Compound & Case & Method & Remark & Result \\
\hline
Mo(110) surface covered by half a monolayer of oxygen on triply coordinated sites in a (2×1) pattern & reaction C4H9S* → C4H9* + S* at a full inhibitor layer of butanethiol (bound by BuSH → C4H9S* + ½ H2; 5.0 per nm²), simulation cell cross-section 1.82 nm² & RPBE//r2SCAN+rVV10 & r2SCAN+rVV10 missed its lab check on layers' densities and losses & energy barrier 1.06 eV \\
bare C54-TiSi$_{2}$(001) slab & reaction C5H7O2* + H2O → Hacac + OH* at a full inhibitor layer of acetylacetone (enol) (bound by Hacac → C5H7O2* + H*; 2.6 per nm²), simulation cell cross-section 1.57 nm² & rev-vdW-DF2//r2SCAN+rVV10 & r2SCAN+rVV10 missed its lab check on layers' densities and losses; includes a rearrangement of the surface; the slab has a lower form & activation energy from the adsorbed state 0.55 eV \\
AlN(0001), with NH2 on three in four of the top Al atoms and NH3 on the rest, carrying the product of N-H* + Mo(NMe2)4 → N-Mo(NMe2)3* + HNMe2 & reaction Mo(NMe2)3* + H2 → MoH(NMe2)2* + HNMe2, simulation cell cross-section 1.00 nm² & r2SCAN+rVV10 & not checked against measurements; the polar slab has an unscreened field; the precursor's own reaction is doubtful; the reference surface relaxed to a lower form & activation energy from the adsorbed state 1.22 eV; saddle-point energy relative to the isolated reactants 1.13 eV; reaction energy between isolated reactants and isolated products 0.07 eV \\
bare Cu(111) & reaction [C4H2S]H* + RuO4 → [C4H2S]ORuO2(OH)* at a full inhibitor layer of thiophene (bound by thiophene → C4H3S* + ½ H2; 4.7 per nm²), 1.48 nm² cell & rev-vdW-DF2//r2SCAN+rVV10 & not checked against measurements; the adsorbed precursor is ionized, so this holds only at about one per cell & activation energy from the adsorbed state 0.66 eV \\
bare W(110) & reaction MoF6 → MoF5* + F* at a full inhibitor layer of butanal (bound by butanal → C4H7O* + ½ H2; 4.0 per nm²), 1.48 nm² cell & rev-vdW-DF2//r2SCAN+rVV10 & not checked against measurements; from a constrained structure, not a true saddle; the adsorbed precursor is ionized, so this holds only at about one per cell; the top may be a constrained point on the way into the layer & activation energy from the adsorbed state 0.66 eV \\
clean (100)-oriented TiN surface & reaction [C11H19O2]* + Mo(CO)6 → [C11H19O2]Mo(CO)5* + CO at a full inhibitor layer of 2,2,6,6-tetramethyl-3,5-heptanedione (enol) (bound by Hthd → C11H19O2* + ½ H2; 1.7 per nm²), simulation cell cross-section 1.78 nm² & optB88-vdW//r2SCAN+rVV10 & not checked against measurements; from a constrained structure, not a true saddle; its electronic state is in doubt & activation energy from the adsorbed state 2.44 eV \\
OCH$_{3}$-terminated α-cristobalite SiO$_{2}$(101) (4.9 OCH$_{3}$/nm²) & reaction Ru(tmm)(CO)3 → Ru(tmm)(CO)2* + CO (Ru(tmm)(CO)3 = tricarbonyl(trimethylenemethane)ruthenium), simulation cell cross-section 1.63 nm² & ωB97M-V//r2SCAN+rVV10 & r2SCAN+rVV10 missed its lab check on barriers & activation energy from the adsorbed state 1.67 eV; saddle-point energy relative to the isolated reactants 1.11 eV \\
clean platinum (111) surface & reaction Ru(acac)2(CO)2 → Ru(acac)2(CO)* + CO* (Ru(acac)2(CO)2 = bis(acetylacetonato)dicarbonylruthenium), simulation cell cross-section 1.67 nm² & r2SCAN+rVV10 & this method missed its lab check on barriers; the adsorbed molecule has a nearly broken bond & activation energy from the adsorbed state 0.83 eV \\
HfO$_{2}$ (amorphous, 6.7 OH/nm²) with the adsorbate from O-H* + Ru(PhEt)(Et-chd) → O-Ru(PhEt)(Et-chd·H)* & reaction Ru(PhEt)(Et-chd·H)* + H2 → RuH(PhEt)* + Et-chd·H2, simulation cell cross-section 1.19 nm² & ωB97M-V//r2SCAN+rVV10 & not checked against measurements; a lower path may exist; one patch of a glass that a learned potential made; the precursor's own reaction is doubtful; the saddle may be that of another motion & activation energy from the adsorbed state 1.33 eV; saddle-point energy relative to the isolated reactants 1.16 eV \\
clean ruthenium (0001) surface & reaction imidazole → C3H3N2* + H* (by C-H scission), simulation cell cross-section 1.01 nm² & optB88-vdW//r2SCAN+rVV10 & r2SCAN+rVV10 missed its lab check on barriers; a lower path may exist & activation energy from the adsorbed state 0.39 eV; saddle-point energy relative to the isolated reactants -1.16 eV \\
bare NiAl(110) & reaction Hf(NMe2)4 → Hf(NMe2)3* + NMe2* (Hf(NMe2)4 = tetrakis(dimethylamido)hafnium) at a full inhibitor layer of butanethiol (bound by BuSH → C4H9S* + ½ H2; 6.5 per nm²), 0.92 nm² cell & optB88-vdW//r2SCAN+rVV10 & not checked against measurements; a surface atom is drawn up, over an unknown barrier; an inhibitor lifts off the surface, over an unknown barrier; an unconfirmed saddle; crowded by its periodic images; includes a rearrangement of the surface & activation energy from the adsorbed state 1.65 eV \\
H-passivated Ge(100)-2×1 with each dimer atom bonded to one H & reaction Ru(tmm)(CO)3 → Ru(tmm)(CO)2* + CO (Ru(tmm)(CO)3 = tricarbonyl(trimethylenemethane)ruthenium), simulation cell cross-section 1.28 nm² & ωB97M-V//r2SCAN+rVV10 & r2SCAN+rVV10 missed its lab check on barriers & activation energy from the adsorbed state 1.59 eV; saddle-point energy relative to the isolated reactants 1.07 eV \\
amorphous Al2O3 with 7.2 OH per nm², carrying the product of O-H* + RuCpEt(CO)2 → O-RuEt(CO)2* + CpH & reaction RuEt(CO)2* + H2 → RuH(CO)2* + C2H6, simulation cell cross-section 1.11 nm² & ωB97M-V//r2SCAN+rVV10 & not checked against measurements; a higher saddle may lie on the way; one patch of a glass that a learned potential made; the precursor's own reaction is doubtful; the slab has a lower form & activation energy from the adsorbed state 0.44 eV; saddle-point energy relative to the isolated reactants 0.37 eV \\
bare cubic TaN(100), distorted & reaction Ru(dmbd)(CO)3 → Ru(dmbd)(CO)2* + CO* (Ru(dmbd)(CO)3 = tricarbonyl(2,3-dimethylbutadiene)ruthenium), simulation cell cross-section 1.54 nm² & r2SCAN+rVV10 & this method missed its lab check on barriers; a lower path may exist; a structure isn't fully relaxed; an unconfirmed saddle; includes a rearrangement of the surface; its electronic state is in doubt; the adsorbed molecule has a nearly broken bond; the ideal slab's distortion is peculiar to this cell & activation energy from the adsorbed state 1.05 eV \\
amorphous Si3N4 with 4.3 NH2 and 4.3 NH per nm², carrying the product of CoCp(CO)2 → Co(C5H5)(CO)* + CO & reaction Co(C5H5)(CO)* + H2 → Co(C5H5)(CO)(H2) (which leaves the surface, with the co-reactant's H-H bond parted), simulation cell cross-section 1.16 nm² & r2SCAN+rVV10 & not checked against measurements; a lower path may exist; a spin crossing wasn't calculated; a structure isn't fully relaxed; its edge-sharing tetrahedra may be unusually reactive; its electronic state is in doubt; one patch of a glass that a learned potential made; the precursor's own reaction is doubtful; the slab has a lower form & activation energy from the adsorbed state 0.97 eV; saddle-point energy relative to the isolated reactants 0.87 eV \\
amorphous MoO3 with 4.1 OH per nm² (a model of molybdenum's native oxide), carrying the product of O-H* + MoO2(acac)2 → O-MoO2(acac)* + Hacac & reaction MoO2(acac)* + H2 → MoHO(OH)(acac)*, simulation cell cross-section 1.46 nm² & r2SCAN+rVV10 & not checked against measurements; a structure isn't fully relaxed; one patch of a glass that a learned potential made; the precursor's own reaction is doubtful & activation energy from the adsorbed state 1.83 eV \\
4H-SiC(0001), with one OH on each top Si atom & reaction O-H* + HfCp(NMe2)3 → O-Hf(C5H5)(NMe2)2* + HNMe2 (HfCp(NMe2)3 = (cyclopentadienyl)tris(dimethylamido)hafnium), 0.98 nm² cell & rev-vdW-DF2//r2SCAN+rVV10 & r2SCAN+rVV10 missed its lab check on barriers; a higher saddle may lie on the way; on the hexagonally stacked one of this polytype's two terraces & activation energy from the adsorbed state 0.22 eV; saddle-point energy relative to the isolated reactants -0.43 eV \\
bare (001) surface of tetragonal β-Mo$_{2}$N-type W$_{2}$N & reaction Ru(tmm)(CO)3 → Ru(tmm)(CO)2* + CO* (Ru(tmm)(CO)3 = tricarbonyl(trimethylenemethane)ruthenium), simulation cell cross-section 1.46 nm² & RPBE//r2SCAN+rVV10 & r2SCAN+rVV10 missed its lab check on barriers; an unconfirmed saddle; its electronic state is in doubt; the adsorbed molecule has a nearly broken bond; the saddle may be that of another motion; the slab has a lower form & activation energy from the adsorbed state 0.76 eV \\
clean (100)-oriented TiC surface & reaction HfCp(NMe2)3 → Hf(C5H5)(NMe2)2* + NMe2* (HfCp(NMe2)3 = (cyclopentadienyl)tris(dimethylamido)hafnium), simulation cell cross-section 1.21 nm² & r2SCAN+rVV10 & this method missed its lab check on barriers; a higher saddle may lie on the way; crowded by its periodic images; the saddle covers only part of the step; the saddle may be that of another motion & activation energy from the adsorbed state 0.45 eV; saddle-point energy relative to the isolated reactants -1.20 eV \\
amorphous TiO2 with 4.1 OH per nm², carrying the product of O-H* + Ru(chd)(CO)3 → O-Ru(CO)3(chd·H)* & reaction Ru(CO)3(chd·H)* + H2 → Ru(CO)2(chd·H)(H2)* + CO, 1.46 nm² cell & rev-vdW-DF2//r2SCAN+rVV10 & not checked against measurements; a lower path may exist; one patch of a glass that a learned potential made; the ligand could probably leave far faster unaided & activation energy from the adsorbed state 1.42 eV; saddle-point energy relative to the isolated reactants 1.32 eV \\
Si$_{0.5}$Ge$_{0.5}$(100) with OH on each dimer's Si and H on its Ge, on alternate sides of the row & reaction MoCl5 → MoCl4* + Cl* (opening one of the surface's Si-Ge bonds), simulation cell cross-section 1.22 nm² & rev-vdW-DF2//r2SCAN+rVV10 & r2SCAN+rVV10 missed its lab check on barriers; one random arrangement of the alloy & activation energy from the adsorbed state 1.09 eV; saddle-point energy relative to the isolated reactants -0.37 eV \\
amorphous Ta$_{2}$O$_{5}$ surface with an OH density of 4.7 nm⁻² & reaction O-H* + Ru(cymene)(chd) → O-Ru(cymene)(chd·H)* (Ru(cymene)(chd) = (1,3-cyclohexadiene)(p-cymene)ruthenium), simulation cell cross-section 1.27 nm² & rev-vdW-DF2//r2SCAN+rVV10 & r2SCAN+rVV10 missed its lab check on barriers; a lower path may exist; one patch of a glass that a learned potential made; the slab has a lower form & activation energy from the adsorbed state 0.91 eV; saddle-point energy relative to the isolated reactants -0.29 eV \\
clean cobalt (0001) surface & reaction C2H5O* → C2H5* + O* at a full inhibitor layer of ethanol (bound by EtOH → C2H5O* + ½ H2; 5.4 per nm²), simulation cell cross-section 1.47 nm² & r2SCAN+rVV10 & this method missed its lab check on layers' densities and losses & energy barrier 1.45 eV \\
OH/H-terminated Si(100)-(2×1) (one of each per dimer, all OH on the same side of the dimer row) & reaction O-[C3H9Si]* + MoCl5 → O-MoCl4* + [C3H9Si]Cl at a full inhibitor layer of (dimethylamino)trimethylsilane (bound by SiMe3(NMe2) + H* → SiC3H9* + C2H7N; 3.4 per nm²), less one molecule per cell,, simulation cell cross-section 1.18 nm² & r2SCAN+rVV10 & not checked against measurements; an electron may have moved between the precursor and the surface; an unconfirmed saddle; its electronic state is in doubt & activation energy from the adsorbed state 2.15 eV \\
Cu$_{2}$O(100) with a bridging-OH density of 5.6 nm⁻² (copper native-oxide model), holding the O-MoF$_{5}$* left when MoF$_{6}$ reacts with O-H* and releases HF & reaction MoF5* + H2 → MoHF4* + HF, simulation cell cross-section 1.43 nm² & HSE06-D3(BJ)//r2SCAN+rVV10 & not checked against measurements; a lower path may exist; a spin crossing wasn't calculated; its electronic state is in doubt; the precursor's own reaction is doubtful; the saddle covers only part of the step & activation energy from the adsorbed state 1.09 eV; saddle-point energy relative to the isolated reactants 1.00 eV \\
clean tantalum (110) surface & reaction MoF6 → MoF4* + F* + F* (in which further bonds part too), simulation cell cross-section 1.23 nm² & r2SCAN+rVV10 & this method missed its lab check on barriers; a higher saddle may lie on the way; a lower path may exist; from a constrained structure, not a true saddle; its electronic state is in doubt; other bonds change too; the adsorbed molecule has a nearly broken bond; the path was followed in a higher electronic state & activation energy from the adsorbed state 0.01 eV \\
amorphous WO$_{3}$ with 4.1 OH per nm² (a model of tungsten's native oxide) on which MoO$_{2}$Br$_{2}$ has reacted with a surface O-H* to give O-MoO$_{2}$Br* and HBr & reaction MoO2Br* + H2 → (MoO2Br·H2)* (with its H-H bond parted), simulation cell cross-section 1.46 nm² & rev-vdW-DF2//r2SCAN+rVV10 & not checked against measurements; a spin crossing wasn't calculated; one patch of a glass that a learned potential made; the path was followed in a higher electronic state & activation energy from the adsorbed state 1.75 eV; saddle-point energy relative to the isolated reactants 1.64 eV \\
clean rhodium (111) surface & reaction C5H14NSi* → CH2* + C4H12NSi* at a full inhibitor layer of (dimethylamino)trimethylsilane (bound by SiMe3(NMe2) → SiC5H14N* + ½ H2; 2.0 per nm²), simulation cell cross-section 0.99 nm² & r2SCAN+rVV10 & this method missed its lab check on layers' densities and losses; r2SCAN+rVV10's magnetism here may be an artefact & energy barrier 0.26 eV \\
unpassivated (010)-oriented NiSi (Pnma axes, with b the smallest lattice constant) & reaction Hf(NMe2)4 → Hf(NMe2)3* + NMe2* (with further changes of bonds; Hf(NMe2)4 = tetrakis(dimethylamido)hafnium), simulation cell cross-section 1.13 nm² & rev-vdW-DF2//r2SCAN+rVV10 & r2SCAN+rVV10 missed its lab check on barriers; a lower path may exist; crowded by its periodic images; other bonds change too; the slab has a lower form & activation energy from the adsorbed state 1.01 eV; saddle-point energy relative to the isolated reactants -2.03 eV \\
wurtzite CoO(0001) with 5.7 bridging OH per nm² (a model of cobalt's native oxide) & reaction O-H* + RuCpEt(CO)2 → O-RuEt(CO)2* + CpH (RuCpEt(CO)2 = dicarbonyl(cyclopentadienyl)(ethyl)ruthenium), 1.40 nm² cell & rev-vdW-DF2//r2SCAN+rVV10 & r2SCAN+rVV10 missed its lab check on barriers; this method nearly closes the oxide's gap & activation energy from the adsorbed state 0.99 eV; saddle-point energy relative to the isolated reactants 0.46 eV \\